Simulation summary

We ran RPBE//rev-vdW-DF2 on HCOOH* dissociation to HCOO* and H* on the Ru(0001) surface with 1.9 preadsorbed EtCp ligands per nm² (surface cell area 1.59 nm²) (remark: any barrier to entering the layer is left out) and found that its energy of the transition state relative to the gas-phase reactant is 0.32 eV.